First-principles data

When Ti₁₁Pt₄Zn₉ (#65) is calculated with r²SCAN, the magnetic moment is 0.00 μB per atom.